Computed values

compound, space group, theory, reduction in cohesive energy by diffusion Monte Carlo [eV atom⁻¹]
As2Se3, P-3m1, "derived from diffusion Monte Carlo on cohesion (with LDA's fixed nodes, against r2SCAN+rVV10)", 0.23